Calculated properties

1. α-cristobalite SiO2(101) with 4.9 NH2 per nm², C atom (in C4H10AlO; bonded to 3 H and C; one of 2 alike) of the adsorbed product of the step N-H* + AlMe2(OiPr) → N-AlMe(OiPr)* + CH4, coverage 0.61 per nm²: r2SCAN on r2SCAN+rVV10 geometries (remark: one of several forms of this termination; the surface is metastable, as it has a lower form; the product may have lower forms) Bader charge of C (ground state) 0.02 e, Bader charge of C (with the core hole, counting its charge) -1.06 e, adsorbate's gain of Bader electrons with the core hole (which overstates the charge transfer) 0.06, range of the initial-state C 1s shifts over the like atoms (highest less lowest) 0.07 eV
2. hydroxyl-covered wurtzite-type ZnO(0001) bearing 5.6 bridge-bonded OH groups per square nanometer, C atom (in C2H5; bonded to 3 H and C) of reacted ZnEt2 (split into C2H5Zn (on O) and C2H5 (on Zn)), adsorbate coverage of 0.92 per nm²: r2SCAN on r2SCAN+rVV10 geometries (remark: the slab has an unscreened polarization field; other products may be lower) Bader charge of C (ground state) 0.04 e, Bader charge of C (with the core hole, counting its charge) -1.08 e, adsorbate's gain of Bader electrons with the core hole (which overstates the charge transfer) 0.21
3. chlorinated monoclinic HfO2(-111), with 2.3 terminal Cl and 6.9 bridging Cl per nm², C atom (bonded to 3 H and O) of intact adsorbed MeOH, coverage 0.76 per nm²: r2SCAN on r2SCAN+rVV10 geometries Bader charge of C (ground state) 0.46 e, Bader charge of C (with the core hole, counting its charge) -0.60 e, adsorbate's gain of Bader electrons with the core hole (which overstates the charge transfer) 0.14
4. TiN(111) slab capped by a complete layer of NH in place of the next N plane, C atom (bonded to 3 H and Al; one of 3 alike) of intact adsorbed AlMe3, adsorbate coverage of 1.08 per nm²: r2SCAN on r2SCAN+rVV10 geometries (remark: an idealized termination; the hole is probably overscreened in this small cell) Bader charge of C (with the core hole, counting its charge) -1.32 e, adsorbate's gain of Bader electrons with the core hole (which overstates the charge transfer) 0.21
5. (0001) surface of ruthenium with every fcc hollow occupied by one hydrogen atom, C atom (in a molecule with no bond to the surface; bonded to H and 2 C; one of 5 alike) of intact adsorbed benzaldehyde, adsorbate coverage of 0.99 per nm²: r2SCAN on r2SCAN+rVV10 geometries (remark: a charge-transfer final state, so the main line may lie higher) Bader charge of C (with the core hole, counting its charge) -1.26 e, adsorbate's gain of Bader electrons with the core hole (which overstates the charge transfer) 0.66
6. O-covered Mo(110) (0.50 ML, threefold sites, 2×1), C atom (in C3H8N; bonded to 3 H and C) of reacted Hf(NEtMe)4 (split into C9H24HfN3 (on Mo and O) and C3H8N (on Mo)), adsorbate coverage of 0.55 per nm²: r2SCAN on r2SCAN+rVV10 geometries (remark: other products may be lower) Bader charge of C (ground state) 0.02 e, Bader charge of C (with the core hole, counting its charge) -1.11 e, adsorbate's gain of Bader electrons with the core hole (which overstates the charge transfer) 0.42
7. 4H-SiC (space group P63mc), Sc on Si's site next to vanadium (V, which isn't a vacancy) on Si's site, 4H polytype, charge 0, on the Si site with 4 C at 1.88 to 1.89 Å and the Si site with 4 C at 1.89 to 1.90 Å: DFT-r2SCAN Bader charge of C (one atom 1.3 Å from the defect's centre) -2.10 e, Bader charge of C (one atom 2.0 Å from the defect's centre) -2.38 e, Bader charge of C (mean over 2 atoms 2.7 Å from the defect's centre) -2.63 e, Bader charge of Si (mean over 2 atoms 2.7 Å from the defect's centre) 2.74 e, Bader charge of C (mean over 2 atoms 3.0 Å from the defect's centre) -2.37 e, Bader charge of C (one atom 3.5 Å from the defect's centre) -2.64 e
8. (0001) surface of β-Si3N4 with NH2 and NH coverages of 6.0 and 6.0 nm⁻², C atom (in C3NiO3; bonded to O and Ni; one of 3 alike) of the adsorbed product of the step Ni(CO)4 → Ni(CO)3* + CO, adsorbate coverage of 0.67 per nm²: r2SCAN on r2SCAN+rVV10 geometries (remark: the product may have lower forms) Bader charge of C (ground state) 0.95 e, range of the initial-state C 1s shifts over the like atoms (highest less lowest) 0.14 eV
9. bare Cu(111), C atom (bonded to 3 H and N; one of 2 alike) of intact adsorbed (3-dimethylaminopropyl)dimethylindium, coverage 1.14 per nm²: r2SCAN on r2SCAN+rVV10 geometries (remark: partly dissociated, with a bond stretched by over 18%; at best metastable, as a reacted form is lower) Bader charge of C (ground state) 0.31 e, Bader charge of C (with the core hole, counting its charge) -0.82 e, adsorbate's gain of Bader electrons with the core hole (which overstates the charge transfer) 0.47, range of the initial-state C 1s shifts over the like atoms (highest less lowest) 0.10 eV
10. bare anatase TiO2(101), C atom (bonded to H, N and C; one of 2 alike) of intact adsorbed pyridine, coverage 0.86 per nm²: r2SCAN on r2SCAN+rVV10 geometries Bader charge of C (ground state) 0.50 e, Bader charge of C (with the core hole, counting its charge) -0.70 e, adsorbate's gain of Bader electrons with the core hole (which overstates the charge transfer) 0.13, range of the initial-state C 1s shifts over the like atoms (highest less lowest) 0.07 eV
11. hydroxylated rutile SnO2(110), with 4.7 terminal OH and 4.7 bridging OH per nm², C atom (in C2H6GaO; bonded to 3 H and C) of the adsorbed product of the step O-GaEt2* + H2O → O-GaEt(OH)* + C2H6 (earlier: GaEt3 binds at O-H and loses Et as C2H6), coverage 0.78 per nm²: r2SCAN on r2SCAN+rVV10 geometries (remark: the product may have lower forms) Bader charge of C (ground state) 0.06 e, Bader charge of C (with the core hole, counting its charge) -1.06 e, adsorbate's gain of Bader electrons with the core hole (which overstates the charge transfer) 0.12
12. bare Ta(110) slab, C atom (in CH3; bonded to 3 H, and to 3 Ta of the surface; one of 2 alike) of reacted InMe3 (split into CH3In (on Ta) and 2 × CH3 (on Ta)), adsorbate coverage of 0.81 per nm²: r2SCAN on r2SCAN+rVV10 geometries (remark: other products may be lower) Bader charge of C (ground state) -0.67 e, Bader charge of C (with the core hole, counting its charge) -1.35 e, adsorbate's gain of Bader electrons with the core hole (which overstates the charge transfer) 0.57, range of the initial-state C 1s shifts over the like atoms (highest less lowest) 0.06 eV
13. amorphous InGaZnO4 with 6.9 OH per nm², C atom (bonded to 3 H and N; one of 2 alike) of intact adsorbed (3-dimethylaminopropyl)dimethylindium, coverage 0.86 per nm²: r2SCAN on r2SCAN+rVV10 geometries (remark: one small patch, and a learned potential made the glass; the surface is metastable, as it has a lower form; partly dissociated, with a bond stretched by over 18%; a bond of the surface opens) Bader charge of C (ground state) 0.31 e, Bader charge of C (with the core hole, counting its charge) -0.83 e, adsorbate's gain of Bader electrons with the core hole (which overstates the charge transfer) 0.11, range of the initial-state C 1s shifts over the like atoms (highest less lowest) 0.22 eV
14. AlN(0001) with a 3:4 ratio of adsorbed F to top-layer Al, C atom (in C2H6Ga; bonded to 3 H and Ga, and to Al of the surface) of reacted GaMe3 (split into C2H6Ga (on Al and F) and CH3 (on Al)), adsorbate coverage of 1.00 per nm²: r2SCAN on r2SCAN+rVV10 geometries (remark: the slab has an unscreened polarization field; other products may be lower) Bader charge of C (ground state) -0.67 e, Bader charge of C (with the core hole, counting its charge) -1.36 e, adsorbate's gain of Bader electrons with the core hole (which overstates the charge transfer) 0.17
15. hydroxylated bixbyite Y2O3(111), with 3.1 bridging OH per nm², C atom (in C2H6In; bonded to 3 H and In; C-In 2.18 Å) of the adsorbed product of the step O-H* + InMe3 → O-InMe2* + CH4, coverage 0.52 per nm²: r2SCAN on r2SCAN+rVV10 geometries (remark: the product may have lower forms) Bader charge of C (ground state) -0.43 e, Bader charge of C (with the core hole, counting its charge) -1.19 e, adsorbate's gain of Bader electrons with the core hole (which overstates the charge transfer) 0.18
16. bare α-Al2O3(0001), C atom (bonded to 2 H and 2 F) of intact adsorbed CH2F2, coverage 0.73 per nm²: r2SCAN on r2SCAN+rVV10 geometries (remark: less sure, as electrons probably drifted into a level that the hole pulls down) Bader charge of C (with the core hole, counting its charge) 0.13 e, adsorbate's gain of Bader electrons with the core hole (which overstates the charge transfer) 0.31
17. Cl/Si0.5Ge0.5(100)-(2×1) with two Cl per dimer, one on each atom, C atom (in C6H16NSi; bonded to 3 H and C; one of 4 alike) of reacted SiH3(NiPr2) (split into C6H16ClNSi (with Cl from the slab, with no bond to the surface) and H (on Ge)), adsorbate coverage of 0.82 per nm²: r2SCAN on r2SCAN+rVV10 geometries (remark: one random arrangement of the alloy; other products may be lower) Bader charge of C (ground state) 0.02 e, Bader charge of C (with the core hole, counting its charge) -1.10 e, adsorbate's gain of Bader electrons with the core hole (which overstates the charge transfer) 0.06, range of the initial-state C 1s shifts over the like atoms (highest less lowest) 0.13 eV
18. bare Al(111) slab, C atom (in C6H7; bonded to 3 C, and to Al of the surface) of reacted Pt(MeCp)Me3 (split into C3H9Pt (on Al) and C6H7 (on Al)), adsorbate coverage of 0.91 per nm²: r2SCAN on r2SCAN+rVV10 geometries (remark: other products may be lower; a charge-transfer final state, so the main line may lie higher) Bader charge of C (with the core hole, counting its charge) -1.30 e, adsorbate's gain of Bader electrons with the core hole (which overstates the charge transfer) 0.60
19. pristine (010) facet of Pnma NiSi (smallest lattice constant b), C atom (bonded to 2 H, O and C; one of 4 alike) of intact adsorbed Si(OEt)4, adsorbate coverage of 0.44 per nm²: r2SCAN on r2SCAN+rVV10 geometries (remark: the thin slab distorts; the surface is metastable, as it has a lower form) Bader charge of C (ground state) 0.46 e, Bader charge of C (with the core hole, counting its charge) -0.63 e, adsorbate's gain of Bader electrons with the core hole (which overstates the charge transfer) 0.37, range of the initial-state C 1s shifts over the like atoms (highest less lowest) 0.46 eV
20. ZrSi2 (space group Cmcm), C migration by the interstitial mechanism, at the highest saddle for diffusion along [001], C next to 2 Si and 1 Zr, host Si displaced off the lattice sites: DFT-r2SCAN Bader charge of C -2.08 e, Bader volume of C 13.6 Å³
21. hydroxylated monoclinic ZrO2(-111), with 4.5 bridging OH per nm², C atom (bonded to 2 H, C and Al, and to Zr of the surface) of intact adsorbed AlEt3, coverage 0.75 per nm²: r2SCAN on r2SCAN+rVV10 geometries (remark: a bond of the surface opens) Bader charge of C (ground state) -0.51 e, Bader charge of C (with the core hole, counting its charge) -1.25 e, adsorbate's gain of Bader electrons with the core hole (which overstates the charge transfer) 0.15
22. bare Ir(111) slab, C atom (bonded to 2 C and Co, and to Ir of the surface) of intact adsorbed dicobalt hexacarbonyl tert-butylacetylene, adsorbate coverage of 0.63 per nm²: r2SCAN on r2SCAN+rVV10 geometries (remark: partly dissociated, with a bond stretched by over 18%; at best metastable, as a reacted form is lower) Bader charge of C (ground state) -0.22 e, Bader charge of C (with the core hole, counting its charge) -0.98 e, adsorbate's gain of Bader electrons with the core hole (which overstates the charge transfer) 1.05
23. Cl–Si(100)(2×1) with one Si–Cl bond per dimer atom, C atom (bonded to 3 H and Al; one of 2 alike) of intact adsorbed AlHMe2, adsorbate coverage of 0.85 per nm²: r2SCAN on r2SCAN+rVV10 geometries (remark: at best metastable, as a reacted form is lower) Bader charge of C (ground state) -0.75 e, Bader charge of C (with the core hole, counting its charge) -1.34 e, adsorbate's gain of Bader electrons with the core hole (which overstates the charge transfer) 0.10
24. hexagonal La2O3(0001) hydroxylated to 10.0 OH groups/nm², C atom (bonded to O and 2 C, and to O of the surface) of intact adsorbed hexafluoroacetylacetone (enol), adsorbate coverage of 0.83 per nm²: r2SCAN on r2SCAN+rVV10 geometries (remark: one of several forms of this termination; the surface is metastable, as it has a lower form; a bond of the surface opens; a little less sure, as it converged slowly) Bader charge of C (with the core hole, counting its charge) 0.02 e, adsorbate's gain of Bader electrons with the core hole (which overstates the charge transfer) 0.65
25. bare cubic TaN(100), distorted, C atom (bonded to 3 F and C) of intact adsorbed CF3COOH, coverage 0.65 per nm²: r2SCAN on r2SCAN+rVV10 geometries (remark: the thin slab distorts; the surface is metastable, as it has a lower form) Bader charge of C (ground state) 1.76 e, Bader charge of C (with the core hole, counting its charge) 0.80 e, adsorbate's gain of Bader electrons with the core hole (which overstates the charge transfer) 0.50
26. pristine GaAs (110) facet, C atom (bonded to H, 2 C and Mg; one of 7 alike) of intact adsorbed MgCp2, adsorbate coverage of 0.74 per nm²: r2SCAN on r2SCAN+rVV10 geometries (remark: partly dissociated, with a bond stretched by over 18%) Bader charge of C (ground state) -0.16 e, Bader charge of C (with the core hole, counting its charge) -1.30 e, adsorbate's gain of Bader electrons with the core hole (which overstates the charge transfer) 0.13, range of the initial-state C 1s shifts over the like atoms (highest less lowest) 0.38 eV
27. bare W(110) slab, C atom (bonded to H and 2 C, and to W of the surface; one of 4 alike) of intact adsorbed MgCp2, adsorbate coverage of 0.88 per nm²: r2SCAN on r2SCAN+rVV10 geometries (remark: partly dissociated, with a bond stretched by over 18%) Bader charge of C (ground state) -0.29 e, Bader charge of C (with the core hole, counting its charge) -1.22 e, adsorbate's gain of Bader electrons with the core hole (which overstates the charge transfer) 0.79, range of the initial-state C 1s shifts over the like atoms (highest less lowest) 0.32 eV
28. pristine GaN (10-10) facet, C atom (bonded to O and Mo; one of 5 alike) of intact adsorbed Mo(CO)6, adsorbate coverage of 1.01 per nm²: r2SCAN on r2SCAN+rVV10 geometries (remark: less sure, as electrons probably drifted into a level that the hole pulls down) Bader charge of C (with the core hole, counting its charge) 0.15 e, adsorbate's gain of Bader electrons with the core hole (which overstates the charge transfer) 0.36
29. pristine Cu2O (111) facet, C atom (in C11H19O2; bonded to 4 C; one of 2 alike) of reacted 2,2,6,6-tetramethyl-3,5-heptanedione (enol) (split into C11H19O2 (on Cu) and H (on O)), adsorbate coverage of 0.81 per nm²: r2SCAN on r2SCAN+rVV10 geometries (remark: another termination may be more stable; the surface is metastable, as it has a lower form; includes a rearrangement of the slab; other products may be lower) Bader charge of C (ground state) 0.08 e, Bader charge of C (with the core hole, counting its charge) -0.98 e, adsorbate's gain of Bader electrons with the core hole (which overstates the charge transfer) 0.18